r2SCAN+D4 run on copper rhodium telluride (CuRhTe2) (space group P-3m1), spin-restricted finished: theoretical band gap = 0.0 eV
r2SCAN meta-GGA run on CaY6TcSi8O28 (space group P1) finished: bulk modulus = 112 GPa
r2SCAN meta-GGA run on Lu2Mo3O12 (space group C2/c), (010) surface finished: ionization energy = 8.2 eV
GGA-PBEsol run on B2 HfIr finished: volume = 17 Å³ per atom